Relaxed structures from a DFT study of interstitial H in amorphous In-Sn oxide (In:Sn = 5:1)

They can include metastable forms and reference structures, such as a clean host or a free molecule. Learned potentials proposed many of the starting structures, and made any amorphous part.

A periodic cell (HIn50O95Sn10, charge +1), relaxed in r2SCAN:
156
Lattice="12.6613 0 0 0 12.6613 0 0 0 12.6613" pbc="T T T"
O 5.735 0.558 0.075
H 5.011 12.541 0.12
O 3.964 3.658 0.234
In 10.361 6.009 0.246
In 0.02 8.471 0.191
In 4.307 5.736 0.272
O 2.074 8.986 0.505
In 11.531 12.397 0.483
In 7.03 8.034 0.63
O 10.635 8.181 0.671
In 9.263 2.156 0.831
Sn 0.746 4.936 0.848
In 1.8 11.211 0.769
O 7.976 10.14 0.866
O 0.92 0.585 1.033
O 5.075 8.72 0.989
O 12.341 10.561 1.039
O 2.387 6.06 1.063
In 7.151 4.733 1.326
O 8.515 6.429 1.357
O 8.112 0.538 1.588
O 10.905 1.143 1.934
O 11.709 5.266 1.936
O 1.474 3.483 2.059
O 5.461 5.871 2.111
In 3.495 2.904 2.202
In 6.215 1.064 2.296
O 5.792 3.158 2.324
O 8.765 3.568 2.259
In 2.186 7.707 2.344
In 4.471 10.324 2.258
O 0.152 8.155 2.4
O 4.077 0.943 2.528
In 0.25 1.891 2.536
O 2.539 11.01 2.641
O 6.189 11.469 2.61
O 7.312 8.504 2.923
In 11.59 9.85 2.936
Sn 7.896 10.505 2.871
O 9.752 11.09 3.046
In 8.86 7.065 3.381
O 3.757 8.506 3.382
In 5.57 7.41 3.624
In 10.137 3.768 3.744
O 1.475 6.157 3.663
In 12.088 6.625 3.802
In 10.495 0.263 3.904
O 10.509 8.328 3.919
In 5.602 4.349 3.993
O 12.148 11.595 3.993
In 2.923 12.587 4.01
O 1.501 1.432 4.106
O 7.249 5.77 4.116
O 7.002 0.864 4.228
O 11.544 2.312 4.178
O 3.471 3.609 4.245
O 10.191 5.714 4.298
O 4.424 10.819 4.453
O 4.468 5.973 4.659
Sn 2.514 5.318 5.114
O 7.584 10.534 5.063
In 5.922 11.997 5.149
O 0.874 9.262 5.169
In 3.047 9.435 5.233
O 8.972 3.419 5.51
O 9.396 0.7 5.609
O 6.027 3.131 5.613
O 4.237 0.59 5.704
In 0.46 2.177 5.743
O 5.676 8.168 5.694
O 2.027 11.588 5.666
Sn 7.606 1.881 5.839
O 8.518 7.555 5.803
O 0.892 4.331 5.874
O 12.135 6.917 5.949
Sn 0.112 11.024 5.869
In 8.122 5.384 5.992
O 2.731 7.33 6.068
In 10.493 8.146 6.133
In 3.977 2.665 6.171
O 10.873 10.327 6.363
O 12.31 0.225 6.502
Sn 7.279 9.017 6.456
In 4.741 6.505 6.723
O 3.472 4.748 6.83
In 8.983 11.735 6.798
O 6.937 0.127 6.856
In 0.954 7.984 6.955
O 2.171 1.802 7.189
O 3.45 10.06 7.216
O 6.448 5.373 7.263
In 3.216 12.255 7.29
O 11.944 2.779 7.436
O 9.546 5.291 7.518
O 8.743 9.804 7.575
O 7.796 2.689 7.737
In 9.919 3.213 7.656
In 0.455 4.636 7.908
O 0.323 9.802 7.892
O 6.302 9.877 8.047
O 4.714 2.509 8.151
In 0.128 0.734 8.425
O 10.678 7.748 8.353
Sn 6.232 3.807 8.571
O 4.404 7.43 8.57
In 10.868 9.897 8.58
O 1.126 6.784 8.688
O 8.85 12.627 8.697
Sn 4.457 9.485 8.777
O 7.572 7.602 8.936
O 1.904 12.245 8.905
In 6.722 0.268 9.02
O 4.714 12.002 8.966
In 2.821 2.513 9.13
Sn 9.195 6.403 9.139
O 1.997 4.355 9.33
O 11.684 11.788 9.347
O 11.694 4.955 9.401
In 3.06 6.056 9.504
O 10.059 2.5 9.619
O 7.8 4.911 9.74
O 0.726 2.105 9.813
O 4.997 4.914 9.778
Sn 7.52 9.573 9.8
In 0.904 10.541 9.832
O 6.499 2.225 10.044
In 12.135 6.938 10.071
O 2.976 9.866 10.14
O 9.488 9.94 10.074
In 10.096 0.229 10.338
In 6.064 6.705 10.254
O 5.55 8.961 10.442
O 7.062 11.434 10.58
In 3.448 12.055 10.657
In 8.391 3.188 10.825
In 11.646 3.329 10.774
O 12.44 8.966 10.758
O 10.119 6.688 10.865
O 3.35 1.527 10.988
O 3.722 6.944 11.286
O 7.914 8.434 11.482
O 1.392 11.882 11.468
O 8.709 1.219 11.641
O 11.616 1.17 11.619
In 1.175 1.449 11.767
In 5.264 2.459 11.791
In 3.86 9.001 11.934
In 9.66 9.466 12.101
O 9.921 11.563 12.142
O 0.532 3.485 12.175
O 10.031 3.911 12.203
O 12.568 6.362 12.201
O 6.284 6.24 12.287
O 7.112 3.296 12.517
In 7.747 12.104 12.479
O 3.896 11.17 12.592

A periodic cell (HIn50O95Sn10, charge +1), relaxed in HSE06:
156
Lattice="12.6613 0 0 0 12.6613 0 0 0 12.6613" pbc="T T T"
O 5.725 0.564 0.085
H 5.006 12.549 0.111
O 3.992 3.665 0.249
In 10.373 6.013 0.242
In 0.028 8.467 0.179
In 4.309 5.742 0.279
O 2.07 8.988 0.516
In 11.539 12.398 0.461
In 7.015 8.032 0.644
O 10.648 8.187 0.624
In 9.273 2.153 0.842
Sn 0.755 4.936 0.819
In 1.798 11.213 0.75
O 7.986 10.16 0.881
O 0.909 0.591 1.006
O 5.077 8.76 0.98
O 12.335 10.569 1.035
O 2.391 6.049 1.084
In 7.157 4.727 1.342
O 8.519 6.42 1.354
O 8.087 0.568 1.581
O 10.91 1.113 1.929
O 11.738 5.305 1.884
O 1.468 3.466 2.024
O 5.482 5.892 2.105
In 3.494 2.925 2.208
In 6.207 1.075 2.314
O 5.807 3.175 2.344
O 8.784 3.564 2.257
In 4.469 10.323 2.277
In 2.172 7.7 2.354
O 0.147 8.171 2.406
In 0.253 1.882 2.527
O 4.083 0.983 2.561
O 2.569 11.065 2.605
O 6.184 11.47 2.609
O 7.301 8.49 2.915
In 11.552 9.849 2.911
Sn 7.874 10.492 2.877
O 9.72 11.088 3.061
In 8.85 7.043 3.376
O 3.748 8.504 3.381
In 5.561 7.407 3.632
O 1.464 6.167 3.687
In 10.108 3.744 3.779
In 12.078 6.636 3.782
In 10.498 0.243 3.903
O 10.472 8.333 3.893
In 5.6 4.351 4.01
O 12.125 11.558 4.004
In 2.924 12.6 4.018
O 1.473 1.417 4.107
O 7.256 5.756 4.132
O 6.984 0.873 4.244
O 11.534 2.304 4.16
O 3.464 3.619 4.244
O 10.209 5.7 4.245
O 4.417 10.825 4.456
O 4.468 5.972 4.656
O 7.531 10.52 5.038
Sn 2.511 5.318 5.119
O 0.926 9.274 5.202
In 5.913 12.006 5.15
In 3.066 9.428 5.252
O 8.955 3.42 5.527
O 9.38 0.678 5.593
O 6.022 3.123 5.61
O 4.236 0.595 5.716
In 0.453 2.177 5.746
O 5.683 8.151 5.703
O 2.035 11.603 5.673
O 8.511 7.551 5.814
Sn 7.596 1.88 5.851
O 0.905 4.327 5.901
O 12.103 6.977 5.907
Sn 0.131 11.021 5.865
In 8.107 5.388 6.013
O 2.73 7.323 6.078
In 10.47 8.188 6.116
In 3.982 2.672 6.179
Sn 7.275 9.027 6.439
O 10.918 10.325 6.379
O 12.338 0.22 6.506
In 4.735 6.494 6.725
O 3.484 4.745 6.805
In 8.975 11.757 6.823
O 6.939 0.124 6.863
In 0.939 7.962 6.947
O 2.183 1.814 7.191
O 3.526 10.084 7.203
O 6.438 5.364 7.266
In 3.228 12.252 7.29
O 11.925 2.778 7.422
O 9.53 5.29 7.53
O 8.767 9.809 7.491
O 7.794 2.696 7.734
In 9.914 3.229 7.678
In 0.48 4.59 7.934
O 0.334 9.774 7.912
O 6.332 9.84 8.078
O 4.719 2.542 8.156
In 0.142 0.709 8.427
O 10.667 7.744 8.351
Sn 6.242 3.812 8.586
O 4.386 7.428 8.562
In 10.877 9.884 8.58
O 1.122 6.763 8.677
O 8.833 12.628 8.716
Sn 4.469 9.463 8.776
O 1.911 12.224 8.893
In 6.717 0.261 9.038
O 7.578 7.589 8.994
O 4.721 12.03 8.974
In 2.833 2.503 9.128
Sn 9.196 6.407 9.141
O 2.04 4.35 9.318
O 11.672 11.784 9.338
O 11.723 4.935 9.406
In 3.056 6.067 9.52
O 10.049 2.508 9.628
O 7.811 4.89 9.733
O 0.73 2.094 9.792
O 5.01 4.937 9.77
Sn 7.5 9.56 9.845
In 0.913 10.522 9.826
O 9.47 9.903 10.05
O 6.495 2.221 10.053
In 12.139 6.927 10.062
O 2.992 9.859 10.122
In 10.095 0.241 10.335
In 6.064 6.695 10.263
O 5.543 8.941 10.446
O 7.071 11.428 10.601
In 3.437 12.055 10.64
In 8.39 3.191 10.844
In 11.633 3.328 10.779
O 12.46 8.952 10.752
O 10.131 6.646 10.853
O 3.341 1.527 10.983
O 3.697 6.946 11.303
O 7.914 8.458 11.523
O 1.382 11.874 11.452
O 11.619 1.165 11.602
O 8.722 1.227 11.657
In 1.168 1.449 11.745
In 5.269 2.454 11.802
In 3.85 9.009 11.935
In 9.654 9.485 12.098
O 9.924 11.566 12.124
O 0.536 3.488 12.15
O 10.034 3.904 12.209
O 12.599 6.372 12.176
O 6.267 6.267 12.287
O 7.098 3.325 12.511
O 3.875 11.176 12.549
In 7.752 12.115 12.493

A periodic cell (In50O95Sn10), relaxed in r2SCAN:
155
Lattice="12.6613 0 0 0 12.6613 0 0 0 12.6613" pbc="T T T"
In 12.629 8.504 0.15
O 3.914 10.901 0.129
O 3.981 3.696 0.246
In 10.35 6.022 0.248
In 4.299 5.763 0.297
O 1.995 8.955 0.508
In 11.469 12.442 0.504
In 7.023 8.039 0.613
O 10.605 8.216 0.644
In 9.181 2.18 0.825
Sn 0.738 4.951 0.845
O 7.917 10.167 0.828
In 1.762 11.198 0.783
O 0.863 0.578 1.015
O 5.032 8.547 1.046
O 12.3 10.588 0.999
O 2.374 6.074 1.106
In 7.154 4.756 1.341
O 8.513 6.456 1.369
O 8.01 0.559 1.533
O 10.848 1.183 1.945
O 11.69 5.279 1.917
O 1.462 3.513 2.081
O 5.447 5.828 2.127
In 6.109 1.019 2.221
In 3.485 2.937 2.196
In 4.428 10.313 2.211
O 5.773 3.135 2.317
O 8.756 3.594 2.264
In 2.116 7.739 2.363
O 0.079 8.18 2.41
O 4.005 0.95 2.493
In 0.243 1.906 2.508
O 6.144 11.468 2.569
O 2.473 11.003 2.663
Sn 7.867 10.538 2.833
O 7.286 8.527 2.903
In 11.542 9.88 2.918
O 9.726 11.148 2.988
In 8.828 7.105 3.408
O 3.701 8.527 3.392
In 5.516 7.435 3.554
In 10.161 3.802 3.709
O 1.428 6.21 3.708
In 10.514 0.287 3.926
In 12.045 6.702 3.858
In 5.594 4.357 3.979
O 10.439 8.413 3.957
O 12.13 11.587 4.005
In 2.908 12.58 4.014
O 1.492 1.434 4.079
O 7.243 5.757 4.094
O 6.96 0.878 4.182
O 11.557 2.343 4.163
O 3.456 3.639 4.249
O 10.182 5.741 4.28
O 4.407 10.849 4.42
O 4.462 5.999 4.649
O 7.557 10.547 5.002
Sn 2.512 5.361 5.127
In 5.913 12.011 5.135
O 0.902 9.295 5.191
In 3.068 9.463 5.267
O 8.987 3.414 5.476
O 9.374 0.676 5.604
O 6.029 3.141 5.601
O 5.624 8.214 5.643
O 4.239 0.602 5.729
In 0.483 2.226 5.716
O 2.052 11.618 5.701
Sn 7.605 1.871 5.8
O 8.468 7.543 5.76
O 0.876 4.396 5.883
Sn 0.147 11.062 5.89
In 8.133 5.379 5.967
O 12.036 7.047 5.967
O 2.731 7.364 6.094
In 3.978 2.693 6.166
In 10.393 8.29 6.205
O 12.293 0.282 6.442
Sn 7.236 9.039 6.393
O 10.944 10.414 6.488
In 4.761 6.54 6.71
O 6.941 0.114 6.848
O 3.488 4.793 6.837
In 9.053 11.705 6.835
In 0.929 7.999 6.96
O 2.169 1.916 7.136
O 6.458 5.379 7.24
O 3.589 10.141 7.218
In 3.254 12.284 7.342
O 11.944 2.799 7.411
O 8.795 9.704 7.42
O 9.56 5.302 7.5
In 9.92 3.222 7.631
O 7.81 2.691 7.693
In 0.491 4.606 7.944
O 0.44 9.839 7.931
O 4.726 2.493 8.136
O 6.348 9.881 8.065
In 0.063 0.784 8.387
O 10.713 7.763 8.396
Sn 6.244 3.802 8.539
O 4.448 7.458 8.566
O 1.136 6.759 8.668
O 8.861 12.632 8.692
Sn 4.488 9.536 8.84
In 11.072 9.87 8.754
O 1.829 12.364 8.79
O 7.6 7.586 8.945
In 6.734 0.281 9.003
In 2.82 2.458 9.124
Sn 9.231 6.4 9.138
O 4.712 12.004 9.153
O 2.045 4.335 9.334
O 11.713 4.953 9.415
In 3.099 6.046 9.446
O 11.732 11.828 9.405
O 10.084 2.502 9.594
O 7.827 4.92 9.718
O 0.702 2.134 9.796
O 5.027 4.913 9.752
Sn 7.535 9.534 9.801
In 1.125 10.673 9.845
O 6.541 2.269 10.01
O 9.489 9.965 10.038
In 12.168 6.94 10.07
In 6.088 6.686 10.247
O 2.993 9.739 10.16
In 10.1 0.233 10.342
O 5.585 8.933 10.483
O 7.066 11.406 10.536
O 12.452 9.048 10.683
In 8.423 3.208 10.797
In 11.663 3.321 10.786
O 10.147 6.678 10.867
O 3.369 1.628 11.006
In 4.05 12.243 11.185
O 3.701 6.886 11.275
O 7.955 8.413 11.484
O 1.731 11.959 11.481
O 8.713 1.244 11.616
O 11.643 1.156 11.603
In 1.216 1.418 11.723
In 5.317 2.523 11.799
In 3.806 8.899 11.955
In 9.62 9.538 12.114
O 9.87 11.608 12.146
O 0.546 3.474 12.194
O 10.043 3.917 12.195
O 12.576 6.393 12.194
O 6.288 6.226 12.287
O 5.635 0.539 12.444
In 7.611 12.172 12.421
O 7.176 3.332 12.523

A periodic cell (In50O95Sn10), relaxed in HSE06:
155
Lattice="12.6613 0 0 0 12.6613 0 0 0 12.6613" pbc="T T T"
In 12.631 8.509 0.135
O 3.893 10.904 0.103
In 10.359 6.025 0.247
O 4.017 3.697 0.262
In 4.306 5.762 0.303
O 1.985 8.959 0.515
In 11.473 12.444 0.486
In 7.016 8.03 0.624
O 10.615 8.226 0.595
In 9.188 2.177 0.825
Sn 0.75 4.953 0.812
O 7.915 10.178 0.836
In 1.751 11.202 0.772
O 0.85 0.589 0.996
O 5.039 8.582 1.038
O 12.292 10.598 1.005
O 2.385 6.058 1.128
In 7.167 4.747 1.363
O 8.521 6.445 1.372
O 7.973 0.596 1.516
O 11.719 5.318 1.845
O 10.844 1.153 1.942
O 1.458 3.492 2.037
O 5.474 5.852 2.12
In 3.486 2.954 2.199
In 4.418 10.337 2.194
In 6.118 1.042 2.281
O 5.79 3.156 2.342
O 8.779 3.584 2.26
In 2.097 7.732 2.363
O 0.07 8.2 2.422
O 4.027 0.989 2.532
In 0.243 1.899 2.506
O 6.136 11.473 2.547
O 2.495 11.063 2.635
Sn 7.834 10.517 2.834
O 7.275 8.504 2.895
In 11.501 9.879 2.902
O 9.684 11.139 2.996
In 8.818 7.081 3.418
O 3.68 8.544 3.375
In 5.487 7.449 3.541
O 1.413 6.217 3.72
In 10.127 3.776 3.75
In 10.496 0.265 3.915
In 12.039 6.726 3.857
O 10.406 8.418 3.947
In 5.594 4.364 3.999
O 12.086 11.551 4.03
In 2.913 12.595 4.028
O 1.469 1.422 4.082
O 11.546 2.334 4.146
O 7.265 5.721 4.112
O 6.958 0.867 4.216
O 3.451 3.647 4.242
O 10.214 5.728 4.225
O 4.401 10.863 4.421
O 4.454 6.003 4.628
O 7.487 10.52 4.962
Sn 2.505 5.358 5.117
O 0.932 9.312 5.223
In 5.905 12.01 5.16
In 3.072 9.471 5.268
O 8.973 3.41 5.5
O 9.364 0.65 5.595
O 6.024 3.12 5.594
O 5.629 8.186 5.64
In 0.474 2.223 5.718
O 2.055 11.628 5.709
O 4.237 0.602 5.754
Sn 7.6 1.862 5.827
O 8.464 7.533 5.768
O 0.883 4.394 5.896
O 12.014 7.11 5.948
Sn 0.156 11.064 5.894
In 8.112 5.378 5.997
O 2.723 7.359 6.084
In 3.977 2.698 6.174
In 10.372 8.33 6.208
Sn 7.227 9.041 6.362
O 12.318 0.28 6.453
O 10.977 10.425 6.54
In 4.745 6.526 6.698
O 3.494 4.789 6.796
O 6.95 0.111 6.864
In 9.097 11.722 6.88
In 0.927 7.988 6.959
O 2.169 1.938 7.14
O 6.438 5.366 7.242
O 3.634 10.141 7.212
O 8.794 9.715 7.335
In 3.268 12.265 7.349
O 11.929 2.798 7.4
O 9.545 5.302 7.513
O 7.808 2.707 7.696
In 9.921 3.24 7.654
In 0.516 4.569 7.954
O 0.465 9.818 7.954
O 4.722 2.533 8.142
O 6.36 9.831 8.074
In 0.08 0.766 8.391
O 10.708 7.762 8.402
O 4.417 7.438 8.546
Sn 6.245 3.807 8.555
O 1.141 6.749 8.665
O 8.855 12.642 8.713
Sn 4.497 9.476 8.824
In 11.115 9.85 8.8
O 1.839 12.35 8.781
In 6.733 0.274 9.021
O 7.619 7.574 8.982
In 2.827 2.45 9.126
Sn 9.244 6.405 9.143
O 4.724 12.058 9.153
O 2.083 4.333 9.31
O 11.744 4.936 9.409
O 11.721 11.837 9.4
In 3.098 6.052 9.478
O 10.073 2.517 9.604
O 7.836 4.918 9.72
O 0.703 2.127 9.783
O 5.042 4.939 9.752
Sn 7.523 9.518 9.824
In 1.156 10.662 9.838
O 6.54 2.277 10.014
O 9.478 9.929 10.018
In 12.184 6.922 10.066
O 3.03 9.746 10.148
In 10.1 0.245 10.348
In 6.126 6.664 10.258
O 5.585 8.892 10.467
O 7.079 11.389 10.541
O 12.468 9.049 10.667
In 8.421 3.215 10.812
In 11.654 3.322 10.786
O 10.169 6.636 10.859
O 3.351 1.631 11.008
In 4.043 12.251 11.17
O 3.667 6.889 11.303
O 7.95 8.424 11.509
O 1.713 11.954 11.473
O 8.716 1.249 11.625
O 11.643 1.159 11.595
In 1.209 1.42 11.709
In 5.329 2.51 11.812
In 3.802 8.901 11.958
In 9.601 9.558 12.115
O 9.872 11.612 12.133
O 0.555 3.489 12.159
O 10.043 3.911 12.194
O 12.627 6.418 12.16
O 6.277 6.244 12.29
O 5.625 0.527 12.392
In 7.593 12.184 12.425
O 7.168 3.353 12.523

A periodic cell (HIn50O95Sn10, charge +1), relaxed in r2SCAN:
156
Lattice="12.6613 0 0 0 12.6613 0 0 0 12.6613" pbc="T T T"
In 10.384 6.012 0.216
In 12.66 8.512 0.171
O 3.925 10.944 0.169
O 4.028 3.693 0.254
In 4.362 5.76 0.282
O 2.041 8.958 0.503
In 11.527 12.447 0.501
In 7.099 8.039 0.581
O 10.622 8.187 0.596
In 9.206 2.152 0.777
Sn 0.779 4.942 0.809
O 7.913 10.178 0.789
In 1.789 11.209 0.809
O 0.887 0.596 1.029
O 12.322 10.586 1.042
O 2.424 6.055 1.07
O 5.118 8.568 1.064
In 7.188 4.745 1.316
O 8.567 6.444 1.382
O 7.978 0.552 1.486
O 10.84 1.166 1.933
O 11.743 5.291 1.911
O 1.485 3.493 2.037
O 5.499 5.83 2.134
In 6.108 0.998 2.237
In 3.51 2.939 2.204
O 8.789 3.584 2.198
In 4.438 10.304 2.231
O 5.796 3.121 2.344
In 2.175 7.716 2.329
O 0.131 8.169 2.391
O 4.013 0.938 2.499
In 0.262 1.908 2.529
O 6.16 11.431 2.63
O 2.47 10.979 2.702
Sn 7.897 10.527 2.804
O 7.379 8.524 2.921
In 11.631 9.863 2.979
O 9.755 11.098 3.042
In 8.879 7.06 3.433
O 3.732 8.514 3.393
In 5.57 7.44 3.573
In 10.125 3.732 3.703
O 1.475 6.225 3.704
In 12.097 6.604 3.765
In 10.515 0.287 3.915
In 5.597 4.399 3.969
O 10.583 8.297 3.986
In 2.908 12.569 4.032
O 1.49 1.418 4.116
O 7.286 5.781 4.148
O 12.132 11.591 4.061
O 6.967 0.77 4.172
O 11.544 2.294 4.152
O 3.421 3.645 4.261
O 10.25 5.667 4.345
O 4.393 10.816 4.449
O 4.447 6.002 4.652
O 7.644 10.53 5.097
Sn 2.476 5.341 5.165
O 0.809 9.23 5.236
In 3.02 9.445 5.249
In 5.919 11.917 5.17
O 8.846 3.371 5.353
O 5.92 3.112 5.549
O 9.391 0.745 5.642
O 5.719 8.172 5.642
O 4.248 0.567 5.748
Sn 7.481 1.885 5.713
O 2.027 11.574 5.701
In 0.47 2.21 5.751
O 0.762 4.362 5.754
O 8.588 7.541 5.84
Sn 0.121 11.034 5.944
In 8.244 5.316 6.001
O 12.156 6.835 6.116
O 2.749 7.362 6.098
In 3.924 2.668 6.155
In 10.538 8.209 6.183
O 10.875 10.345 6.444
O 12.271 0.255 6.536
Sn 7.304 8.983 6.469
In 4.786 6.528 6.696
In 9.001 11.665 6.741
O 6.957 0.092 6.852
O 3.442 4.794 6.882
In 1.031 8.023 7.067
O 2.142 1.876 7.165
O 11.67 2.834 7.18
In 11.923 4.943 7.197
O 6.505 5.352 7.181
O 3.497 10.079 7.243
In 3.257 12.24 7.344
O 9.764 5.298 7.487
In 9.787 2.192 7.599
O 7.705 2.627 7.63
O 8.738 9.801 7.649
O 0.405 9.897 7.906
O 6.312 9.915 7.997
O 4.691 2.543 8.141
In 0.183 0.693 8.449
O 10.76 7.781 8.366
O 9.18 0.264 8.463
Sn 6.23 3.848 8.533
O 4.554 7.502 8.546
In 11.052 9.898 8.724
Sn 4.516 9.57 8.835
In 6.669 0.393 8.945
O 1.375 7.184 8.93
O 7.626 7.619 8.865
O 1.9 12.28 8.853
In 2.782 2.594 9.098
Sn 9.23 6.411 9.083
O 4.734 12.02 9.113
O 12.229 4.977 9.285
In 3.15 6.189 9.456
O 11.781 11.802 9.46
O 10.101 2.602 9.614
H 1.199 4.579 9.562
O 0.715 2.173 9.742
O 5.038 4.992 9.713
O 7.826 4.96 9.661
Sn 7.624 9.595 9.697
O 2.155 4.447 9.802
In 1.125 10.607 9.896
O 6.551 2.324 9.984
In 12.279 6.963 10.078
O 9.564 10.057 10.088
O 3.088 9.864 10.223
In 6.117 6.762 10.256
O 7.292 11.544 10.333
In 10.133 0.19 10.375
O 5.68 9.041 10.461
In 11.697 3.393 10.68
O 12.452 9.075 10.729
In 8.447 3.273 10.786
O 10.264 6.505 10.754
O 3.342 1.653 10.958
In 3.949 12.228 11.117
O 3.872 6.967 11.286
O 8.025 8.411 11.411
O 1.709 11.97 11.505
O 11.677 1.156 11.584
O 8.72 1.257 11.559
In 1.217 1.451 11.717
In 5.311 2.496 11.777
In 3.888 8.955 11.99
In 9.652 9.572 12.129
O 0.522 3.486 12.152
O 10.079 3.935 12.164
O 12.612 6.396 12.196
O 9.877 11.644 12.201
O 5.622 0.487 12.31
O 6.371 6.22 12.285
In 7.593 12.198 12.345
O 7.178 3.319 12.497

A periodic cell (HIn50O95Sn10, charge +1), relaxed in HSE06:
156
Lattice="12.6613 0 0 0 12.6613 0 0 0 12.6613" pbc="T T T"
In 12.655 8.504 0.146
In 10.405 6.012 0.224
O 3.888 10.949 0.151
O 4.064 3.713 0.285
In 4.398 5.783 0.291
O 10.621 8.194 0.549
O 2.022 8.959 0.506
In 11.499 12.437 0.478
In 7.076 8.038 0.566
In 9.211 2.163 0.784
Sn 0.804 4.93 0.783
O 7.87 10.158 0.788
In 1.762 11.205 0.812
O 0.835 0.594 0.998
O 5.103 8.593 1.042
O 12.302 10.585 1.02
O 2.446 6.035 1.08
O 7.887 0.624 1.421
In 7.219 4.724 1.395
O 8.588 6.415 1.387
O 10.814 1.122 1.921
O 11.799 5.331 1.87
O 1.492 3.459 1.994
O 5.551 5.859 2.135
In 3.523 2.968 2.225
In 4.439 10.329 2.205
O 8.788 3.519 2.286
In 2.165 7.706 2.318
In 6.133 1.031 2.384
O 5.813 3.146 2.406
O 0.127 8.168 2.38
O 4.044 0.979 2.513
In 0.274 1.884 2.531
O 6.157 11.443 2.569
O 2.507 11.037 2.678
Sn 7.843 10.478 2.811
O 7.373 8.47 2.905
In 11.568 9.826 2.927
O 9.706 11.043 2.984
In 8.89 7.016 3.43
O 3.717 8.531 3.37
In 5.547 7.46 3.567
O 1.493 6.229 3.716
In 12.113 6.575 3.729
In 10.095 3.662 3.81
In 10.494 0.219 3.866
In 5.627 4.397 4.031
O 10.584 8.249 3.973
In 2.957 12.586 4.037
O 1.501 1.4 4.11
O 11.556 2.25 4.13
O 12.073 11.507 4.063
O 7.357 5.709 4.174
O 6.908 0.735 4.281
O 3.459 3.644 4.268
O 10.289 5.624 4.319
O 4.425 10.821 4.455
O 4.476 6.005 4.638
O 7.577 10.49 5.026
Sn 2.509 5.332 5.162
In 3.024 9.462 5.228
O 0.843 9.211 5.256
In 5.928 11.874 5.309
O 9.338 0.66 5.524
O 8.89 3.337 5.52
O 5.966 3.072 5.574
O 5.778 8.129 5.635
O 2.021 11.555 5.646
O 4.269 0.531 5.812
Sn 7.513 1.832 5.797
In 0.494 2.183 5.763
O 0.824 4.35 5.757
O 8.619 7.564 5.873
Sn 0.124 10.998 5.927
In 8.251 5.344 6.045
O 12.183 6.833 6.129
O 2.779 7.349 6.084
In 3.972 2.662 6.179
In 10.578 8.197 6.172
Sn 7.332 9.022 6.441
O 12.334 0.221 6.518
O 10.902 10.306 6.489
In 4.799 6.54 6.696
O 3.514 4.78 6.843
In 9.17 11.767 6.872
O 7.046 0.08 6.982
O 2.199 1.884 7.113
O 11.687 2.885 7.123
In 1.081 8.014 7.069
In 11.997 4.963 7.19
O 6.502 5.333 7.183
O 3.452 10.076 7.239
In 3.136 12.237 7.329
O 9.769 5.277 7.513
In 9.78 2.502 7.661
O 7.664 2.58 7.721
O 8.691 9.918 7.652
O 0.425 9.865 7.906
O 6.265 9.9 7.941
O 4.713 2.495 8.188
O 9.841 0.446 8.345
O 10.737 7.76 8.356
In 12.601 0.598 8.497
O 4.544 7.499 8.547
Sn 6.202 3.874 8.561
Sn 4.491 9.545 8.803
In 11.106 9.804 8.801
O 1.786 12.322 8.826
O 1.404 7.153 8.919
O 7.661 7.66 8.854
In 6.382 0.516 8.978
In 2.701 2.504 9.074
Sn 9.234 6.415 9.095
O 4.617 12.033 9.1
O 12.288 4.975 9.266
H 1.216 4.559 9.501
In 3.164 6.171 9.489
O 10.012 2.965 9.624
Sn 7.611 9.657 9.638
O 11.813 11.655 9.61
O 0.608 2.126 9.69
O 2.174 4.402 9.705
O 5.041 5.047 9.707
O 7.783 5.034 9.687
In 1.13 10.601 9.883
O 6.506 2.409 10.044
In 12.319 6.922 10.081
O 9.551 10.079 10.087
In 6.158 6.796 10.239
O 3.082 9.862 10.204
O 7.407 11.682 10.179
In 10.068 0.071 10.399
O 5.685 9.109 10.412
In 11.678 3.424 10.682
O 10.293 6.461 10.745
O 12.472 9.016 10.697
In 8.402 3.358 10.857
O 3.253 1.652 10.957
In 3.859 12.223 11.102
O 3.854 6.984 11.306
O 7.98 8.443 11.381
O 11.617 1.124 11.542
O 8.741 1.295 11.531
O 1.68 11.954 11.507
In 1.147 1.429 11.674
In 5.283 2.494 11.81
In 3.864 8.969 11.983
O 5.596 0.453 12.062
O 0.512 3.486 12.12
In 9.584 9.569 12.136
O 12.651 6.394 12.18
O 9.81 11.636 12.235
O 10.063 3.942 12.25
O 6.366 6.257 12.263
In 7.549 12.256 12.296
O 7.154 3.339 12.55
